First-principles data

When the tetragonal (P42/nmc) phase of HfO2 doped with Cd on 3.12% of cation sites, with 1.56% of the O sites vacant for charge compensation (zero stress, one Hf31CdO63 special quasirandom structure (SQS)) is calculated with HSE06 on r2SCAN+rVV10 geometries (remark: not checked against measurements), the calculated electronic band gap (counting any defect levels) is 5.27 eV.

We ran PBEsol on Zr-doped antipolar orthorhombic HfO2 (Pbca, 75% cation substitution, dopants filling neighboring cation planes one after another, planes normal to the polar-phase b axis) (fully relaxed Zr24Hf8O64 supercell) and found that its calculated electronic band gap (counting any defect levels) is 3.89 eV.

When the P21/c monoclinic phase of ZrO2 with Ba dopants at 3.12% of cation sites and charge-neutralizing O vacancies at 1.56% of sites (film constrained in plane to the (111) net of the polar phase, biaxially strained by +3%, own lowest-energy orientation, alloy modeled by one Zr31BaO63 SQS) is calculated with HSE06 on r2SCAN+rVV10 geometries (remark: not checked against measurements), the calculated electronic band gap (counting any defect levels) is 5.31 eV.

We ran PBEsol on gadolinium-doped Hf0.5Zr0.5O2 in the polar Pca2_1 phase, Gd on 12.5% of cation sites with compensating V_O on 3.12% of O sites ((111) film, in-plane biaxial strain 0%, a single quasi-random Hf14Zr14Gd4O62 configuration) (remark: not checked against measurements; 4f levels left out) and found that its calculated electronic band gap (counting any defect levels) is 3.72 eV.

We ran HSE06 on Al/Ta co-doped tetragonal HfO2 (P42/nmc) with 3.12% Al and 3.12% Ta on the cation sites (zero stress, one Hf30AlTaO64 special quasirandom structure (SQS)) (remark: not checked against measurements; the tetragonal cell is distorted, and is tetragonal only on average) and found that its calculated electronic band gap (counting any defect levels) is 5.71 eV.

We ran HSE06 on r2SCAN+rVV10 geometries on layered hexagonal (held flat) AlN with Gd on 8.33% of the cation sites (clamped to the wurtzite phase's (0001) plane at -2% biaxial strain, one quasi-random Al44Gd4N48 cell) (remark: this method missed its lab check; 4f levels left out) and found that its calculated electronic band gap (counting any defect levels) is 3.82 eV.

We ran LDA on Gd,Ga-codoped polar orthorhombic (Pca2_1) ZrO2 with Gd on 3.12% and Ga on 3.12% of the cation sites and compensating vacancies on 1.56% of the O sites (zero stress, one Zr30GdGaO63 special quasirandom structure (SQS)) (remark: not checked against measurements; 4f levels left out) and found that its calculated electronic band gap (counting any defect levels) is 3.58 eV.

When wurtzite ZnO with Mg on 33.3% of the cation sites (stress-free, one quasi-random Zn32Mg16O48 cell) is calculated with r2SCAN (remark: the same calculation in HSE06 missed its lab check), the calculated electronic band gap (counting any defect levels) is 2.07 eV.

When a 5-layer stack of WSe2 in AbA BcB AbA BcB AbA stacking (sites lettered from the bottom, anions in capitals) is calculated with HSE06 on r2SCAN+rVV10 geometries (remark: not checked against measurements), the calculated electronic band gap is 1.64 eV.

We ran LDA on calcium-doped Hf0.5Zr0.5O2 in the polar Pca2_1 phase, Ca on 3.12% of cation sites with compensating V_O on 1.56% of O sites ((001) film, in-plane biaxial strain -1%, a single quasi-random Zr16Hf15CaO63 configuration) (remark: not checked against measurements) and found that its calculated electronic band gap (counting any defect levels) is 3.55 eV.

We ran HSE06 on polar orthorhombic (Pca21) HfO2 with Gd on 6.25% of the cation sites and compensating vacancies on 1.56% of the O sites (stress-free, one quasi-random Hf30Gd2O63 cell) (remark: not checked against measurements; 4f levels left out) and found that its calculated electronic band gap (counting any defect levels) is 4.99 eV.

When anatase (TiO2)_8 containing 1 substitutional Ce at Ti positions (stress-free, space group Cmm2) is calculated with HSE06 on r2SCAN+rVV10 geometries (remark: not checked against measurements; functionals give different space groups), the calculated electronic band gap is 3.45 eV.

We ran HSE06 on r2SCAN+rVV10 geometries on strontium-doped HfO2 in the polar Pca2_1 phase, Sr on 6.25% of cation sites with compensating V_O on 3.12% of O sites (zero stress, one Hf30Sr2O62 special quasirandom structure (SQS)) (remark: not checked against measurements) and found that its calculated electronic band gap (counting any defect levels) is 5.20 eV.

We ran HSE06 on r2SCAN+rVV10 geometries on r-TiO2 (rutile phase) (epitaxial (001) film, +2% in-plane biaxial strain, I-4 symmetry) (remark: not checked against measurements; its symmetry isn't settled) and found that its calculated electronic band gap is 3.47 eV.

When an anatase cell of 24 TiO2 units in which aluminum replaces 2 of the titanium atoms and 1 oxygen atom is missing (lowest-energy arrangement identified, zero stress, space group P2/m) is calculated with r2SCAN+rVV10 (remark: not checked against measurements), the calculated electronic band gap is 2.68 eV.

When the P21/c monoclinic phase of Hf0.5Zr0.5O2 with Zn dopants at 3.12% of cation sites and charge-neutralizing O vacancies at 1.56% of sites (film constrained in plane to the (001) net of the polar phase, biaxially strained by -2%, own lowest-energy orientation, alloy modeled by one Zr16Hf15ZnO63 SQS) is calculated with HSE06 on r2SCAN+rVV10 geometries (remark: not checked against measurements), the calculated electronic band gap (counting any defect levels) is 5.33 eV.

We ran HSE06 on r2SCAN+rVV10 geometries on rutile TiO2 with 2 Ti replaced by Al and 1 oxygen vacancy in a supercell of 16 formula units (lowest arrangement found, (110) film at -2% biaxial strain, space group Fmm2) (remark: not checked against measurements; the rutile cell can't hold a distortion that may lower it; for one orientation of the dopants) and found that its calculated electronic band gap is 3.63 eV.

When Al-doped polar orthorhombic HfO2 (Pca2₁) with Al on 6.25% of cation sites, compensating vacancies on 1.56% of O sites, and the dopants filling adjacent cation planes normal to b in turn (stress-free Hf30Al2O63 supercell, lowest-barrier unconstrained polarization reversal pathway found in 32 f.u.) is calculated with HSE06 on r2SCAN+rVV10 geometries, the calculated electronic band gap (at the transition state) is 5.87 eV.

We ran HSE06 on r2SCAN+rVV10 geometries on wurtzite Al0.67Sc0.33N with B on 16.7% of the cation sites ((0001) film at +3% biaxial strain, one quasi-random Al24Sc16B8N48 cell) (remark: this method missed its lab check) and found that its calculated electronic band gap (counting any defect levels) is 3.14 eV.

We ran r2SCAN on polar orthorhombic Hf0.5Zr0.5O2 (Pca2₁) with N on 6.25% of anion sites, charge-compensated by vacancies on 3.12% of O sites (zero stress, one Hf16Zr16O58N4 special quasirandom structure (SQS)) (remark: not checked against measurements) and found that its calculated electronic band gap (counting any defect levels) is 3.75 eV.

When Pca2₁ HfO2 with 6.25% Ce on the cation sites ((001)-oriented film at -3% epitaxial strain, biaxial, one Hf30Ce2O64 special quasirandom structure, uniform switching through the Pbcm phase, oxygen ions passing through the cation planes) is calculated with HSE06 on r2SCAN+rVV10 geometries, the calculated electronic band gap (at the transition state) is 3.96 eV.

We ran HSE06 on polar orthorhombic (Pca21) HfO2 with Gd on 3.12% of the cation sites and Ta on 3.12% of the cation sites (stress-free, one quasi-random Hf30GdTaO64 cell) (remark: not checked against measurements; 4f levels left out) and found that its calculated electronic band gap (counting any defect levels) is 5.41 eV.

We ran HSE06 on r2SCAN+rVV10 geometries on (La, W):HfO2, antipolar orthorhombic Pbca, La/(all cations) = 12.5%, W/(all cations) = 6.25% (zero stress, one Hf26La4W2O64 special quasirandom structure (SQS)) (remark: not checked against measurements) and found that its calculated electronic band gap (counting any defect levels) is 3.73 eV.

When wurtzite-type GaN with zinc substituted on 25% and silicon on 25% of the cation sites (zero stress, one Ga24Zn12Si12N48 special quasirandom structure (SQS)) is calculated with HSE06 (remark: this method missed its lab check), the calculated electronic band gap (counting any defect levels) is 2.72 eV.

We ran HSE06 on r2SCAN+rVV10 geometries on perovskite-phase CaTiO3 with Sn occupying 5 of the Ti sites in 8 formula units (single SQS, zero stress, space group P1) (remark: not checked against measurements) and found that its calculated electronic band gap is 4.78 eV.

We ran r2SCAN on antipolar orthorhombic (Pbca) HfO2 with Si on 12.5% of the cation sites, with the dopants clustered on neighbouring sites (fully relaxed Hf28Si4O64 supercell) (remark: not checked against measurements) and found that its calculated electronic band gap (counting any defect levels) is 4.29 eV.

When perovskite CaTiO3:Y,F (1 Y_Ti + 1 F_O per 8 f.u.) (most stable configuration found, fully relaxed cell, P1 symmetry) is calculated with HSE06 on r2SCAN+rVV10 geometries (remark: not checked against measurements), the calculated electronic band gap is 4.11 eV.

We ran HSE06 on r2SCAN+rVV10 geometries on polar orthorhombic (Pca2_1) HfO2, Sn on 3.12% of cation sites, uncompensated O vacancies on 1.56% of O sites (stress-free, single Hf31SnO63 special quasirandom structure, collective polarization reversal through the nonpolar tetragonal intermediate) and found that its calculated electronic band gap (at the transition state) is 4.21 eV.

We ran HSE06 on r2SCAN+rVV10 geometries on (Sr + F)-doped rutile TiO2 (8-f.u. cell, 1 Ti replaced with Sr, 2 O replaced with F) (most stable configuration found, fully relaxed cell, orthorhombic Imm2) (remark: not checked against measurements) and found that its calculated electronic band gap is 4.20 eV.

When wurtzite-type AlN with magnesium substituted on 16.7% and zirconium on 16.7% of the cation sites ((0001) film, in-plane biaxial strain 0%, a single quasi-random Al32Mg8Zr8N48 configuration) is calculated with HSE06 on r2SCAN+rVV10 geometries (remark: this method missed its lab check), the calculated electronic band gap (counting any defect levels) is 3.16 eV.

We ran HSE06 on r2SCAN+rVV10 geometries on the P21/c monoclinic phase of ZrO2 with Sc dopants at 6.25% of cation sites and charge-neutralizing O vacancies at 1.56% of sites (film constrained in plane to the (001) net of the polar phase, biaxially strained by +1%, own lowest-energy orientation, alloy modeled by one Zr30Sc2O63 SQS) (remark: not checked against measurements) and found that its calculated electronic band gap (counting any defect levels) is 4.99 eV.

When m-ZrO2 (P21/c) (polar-phase (011) in-plane lattice, ε_∥ = +2%, this phase in its lowest-energy epitaxial orientation) is calculated with r2SCAN (remark: not checked against measurements), the calculated electronic band gap is 4.39 eV.